DFT results

Compound	Symmetry	Theory	Result
wurtz-stannite GaCd2AgS4	-	DFT (r2SCAN)	electron effective mass along c 0.17 m₀; effective mass of electrons along the crystallographic b axis 0.18 m₀; electron effective mass along [100] 0.19 m₀
triclinic Ga4Ba3O9	P-1	DFT (r2SCAN)	electron effective mass m* along a direction tilted 16° from the reciprocal axis b* 0.37 m₀; effective mass of electrons at an angle of 15° to the normal of the ab plane 0.40 m₀; electron effective mass at 6° from the a axis 0.42 m₀